Formula, Space group, Theory, Remark, Conduction-band effective mass [mₑ]
LaLuY2O6, Pm, LDA, -, 1.10
LiInS2, R-3m, TM, -, 0.47
Cs2HgBr3Cl, Cm, EV93, -, 0.44
ordered SrMgSi0.5Ge0.5, Pmc21, HSE06, -, 0.36
Sr2AlVO6, Fm-3m, r²SCAN, doubtful, 1.33
BaSrHf3Se8, Cm, r²SCAN, doubtful, 0.61
RbLiGeF6, P312, AM05, -, 0.70
CsKPbF6, P3m1, PBEsol, -, 0.94